## SrCaSi (Pnma), v(Sr) defect, growth conditions most conducive to defect formation
r²SCAN with HSE06 band edges results
remark: further charges may be stable
ΔEf(q = +2) with the Fermi energy at the VBM: 2.57 eV
ΔEf(q = +1) with the Fermi energy at the VBM: 2.82 eV
ΔEf(q = -2) with the Fermi energy at the VBM: 2.85 eV

## BaMg2Bi2 (P-3m1), Li(Mg) defect
r²SCAN+rVV10 with HSE06 band edges results
(0/-) defect level above the top of the valence band: 0.02 eV
(0/-) defect level below the bottom of the conduction band: 1.10 eV

## YAl3N4 (Cm), C(N) defect, 2a site at (0.57, 0, 0.27)
r²SCAN with HSE06 band edges results
FWHM at 300 K of the luminescence from hole capture by a centre of charge -1: 0.49 eV

## orthorhombic perovskite scandium aluminate, v(Al)^{×} defect, under aluminum-rich conditions
DFT-r2SCAN results
energy of formation with atoms fixed at their unrelaxed positions: 14.38 eV
ΔM_net: 1 Bohr magnetons

## Mn2Br3F (C2/m)
r²SCAN+U+rVV10 results
monolayer electron affinity: 3.06 eV
layer thickness d (between outermost atomic centres): 4.39 Å
interlayer spacing in the crystal: 6.95 Å
shortest interlayer contact: 3.71 Å

## UFe2Si2 (001) surface (I4/mmm), terminated by half a plane of U over Si
DFT-r2SCAN results
mean tensile surface stress (τ11 + τ22)/2: 0.1 N/m

## ZnAl2GeN4 (I-42m), v(Zn)^{×} defect, under zinc-rich conditions
DFT-r2SCAN results
energy of formation with atoms fixed at their unrelaxed positions: 5.80 eV
ΔM_net: 2 Bohr magnetons

## FeBe5 (F-43m), (100) surface, ending in half a plane of Be over 2 Be
DFT-r2SCAN results
mean tensile surface stress (τ11 + τ22)/2: 0.4 N/m